Computed values

dilithium hexafluorozirconate (Li2ZrF6) (space group P-31m, no. 162) was studied in WC (remark: doubtful), where its directionally averaged hole effective mass (harmonic mean) equals 2.222 m_e.
AlGa2Sb3 (space group P63mc, no. 186) was studied in GGA-PBEsol (remark: doubtful: the gap is so narrow that the bands may be inverted), where its directionally averaged hole effective mass (harmonic mean) equals 0.055 m_e.